With PBE0-D3(BJ), we obtain for gaseous YCp2(nPr) a dipole moment of 0.61 D, an energy of the highest-lying occupied molecular orbital of -5.65 eV, a calculated H-L gap of 4.60 eV, an E_ZPVE of 679.7 kJ mol⁻¹, an entropy at 298 K and standard pressure of 513 J/(mol K) and a harmonic ν̃ of the most intense IR band of 791 cm^-1.
With HSE06 ΔSCF, we obtain for the mean line of the regular Al atoms inside the amorphous Al2O3 in a stack of Al₂O₃/Si(001) (remark: one small model of the interface) an Al 2p BE (vs. Si VBM, calibrated to one measured peak) of 74.80 eV.
Calculations on the conversion of adsorbed CH₂CNCH and adsorbed oxygen into adsorbed CHCNCH and adsorbed OH on Ir(111) with RPBE//rev-vdW-DF2 (remark: not checked against measurements) yield a surface reaction energy ΔE, each adsorbate in its own cell of 0.03 eV.
With DFT (LDA), we obtain for charge-compensated Mg-doped tetragonal Hf₀.₅Zr₀.₅O₂ (P42/nmc) with Mg on 3.12% of cation sites and vacancies on 1.56% of O sites (lattice-matched to the polar phase's (111) plane under -3% biaxial strain, own minimum-energy orientation, cation disorder from a single Zr₁₆Hf₁₅MgO₆₃ SQS) (remark: not checked against measurements; the tetragonal cell is distorted, and is tetragonal only on average) a short lattice constant of the pseudocubic cell of 5.023 Å, a pseudocubic lattice parameter b_pc, with a_pc ≤ b_pc ≤ c_pc of 5.029 Å and a longest pseudocubic lattice parameter of 5.137 Å.